Computed values

Mg$_3$TiAg$_4$ (space group No. 123) / HSE / lowest optical phonon frequency at Γ (imaginary shown as negative) 56.17 1/cm